Simulation summary

DFT-r2SCAN predicts that Be₃LaPd₂ [P6/mmm] has a computed band gap of 0.00 eV.
DFT-r2SCAN predicts that CaGa₂Zn₂ [I4/mmm] has a computed band gap of 0.00 eV.
DFT-PBE predicts that LaSn₂ [P6/mmm] has a computed band gap of 0.00 eV.
r²SCAN+U gives Br₃Cl₂Rb₃V [P6₃/mcm] a computed band gap of 3.16 eV.
DFT-HSE06 gives NaNd₂O₆Os [P2₁/c] (remark: 4f levels left out) a computed band gap of 2.68 eV.
DFT-r2SCAN gives Fe₂O₉Sr₅ [I4/mmm] a computed band gap of 0.00 eV.
r²SCAN+rVV10 gives As₆Ba₃Mn₉Sb₂ [Imm2] a computed band gap of 0.35 eV.
DFT-HSE06 predicts that Cu₂I₆InNa [C2] has a computed band gap of 1.61 eV.